Computed values

Formula  Symmetry  System  Method  Computed gap between filled and empty levels [eV]  Net spin moment of the cell [μB]  Largest spin moment on one atom [μB]
MoO3-II  P21/m  P replacing Mo, x_P = 6.25%  HSE06  2.266  1  0.646